Simulation summary

Calculations on slip by 1/2[1-10] on (111) in SiC (F-43m) (in the shuffle set, under 3% compressive strain along the plane's normal, counting the work against that constant stress) with HSE06 on r²SCAN geometries (remark: not checked against measurements) yield an unstable stacking fault energy γ_usf with in-plane relaxation also allowed of 3831 mJ/m². Calculations on slip by 1/6[11-2] on (111) in ZnS (F-43m) (in the glide set) with PBEsol on r²SCAN geometries (remark: not checked against measurements) yield a γ_us (normal relaxation only) of 805 mJ/m² and a generalized stacking fault energy (GSFE) at the end of the slip path, relaxed only normal to the fault plane of 12.7 mJ/m².